Q: What does MACE-MPA-0 (machine-learned potential) give for C2Si3 (space group Cm) (-3.6% [100] uniaxial strain)?
A: The energy relative to the unstrained structure is 10.55 meV atom⁻¹ and the uniaxial stress (+ tensile, − compressive) is -8.007 GPa.

Q: What does SevenNet-l3i5 (machine-learned potential) give for WNi (space group R-3m)?
A: The formation energy from the elements is 0.1 eV per atom.

Q: What does MACE-MPA-0+D3(BJ) (machine-learned potential) give for inverse perovskite Ca3SnO (remark: without LO-TO splitting)?
A: The highest-frequency Γ mode without LO–TO splitting is 288 cm⁻¹.

Measurements on PbCl2 (Pnma) find an electronic permittivity of 4.5 (square of refractive index) and a refractive index of 2.199 (cotunnite, at 589 nm).
Task: estimate the DFT-PBEsol result for cotunnite (PbCl2) (space group Pnma).
Answer: wavenumber of the lowest-lying optical phonon at the Brillouin zone centre (negative if imaginary) 23.98 cm⁻¹, mean high-frequency relative permittivity 5.195 and directionally averaged long-wavelength refractive index 2.279